* BAlN2 (#115): GGA-PBEsol stiffness matrix element C33 517.2 GPa, stiffness matrix element C44 209.1 GPa
* wurtzite BP: GGA-PBEsol stiffness matrix element C33 464.7 GPa, stiffness matrix element C44 133.7 GPa, polycrystalline Poisson's ratio ν (Hill average) 0.135, empirically predicted hardness HV 24.73 GPa, longitudinal acoustic velocity (polycrystalline average) 11.37 km/s, polycrystalline transverse sound velocity 7.382 km/s [lab value: BP (F-43m): Poisson's ratio 0.19; BP (cubic, F-43m): Knoop hardness 3200 kgf/mm² (298 K)]